formula, case, method, remark, "lg θeq for molecular adsorption at 250 °C, with no reactions considered"
amorphous Si3N4 surface with 4.3 NH2 nm⁻² and 4.3 NH nm⁻², "Mo(CO)6 adsorbed on a full inhibitor layer of CF3COOH (bound by CF3COOH + NH2* → C2O2F3* + NH3; 3.4 per nm²), less one molecule per cell,, 1.16 nm² supercell, gas pressure 10 Pa", transition-state theory on HSE06-D3(BJ)//r²SCAN+rVV10, not checked against measurements; one patch of a glass that a learned potential made; the slab has a lower form; with estimated vibrations, -7.0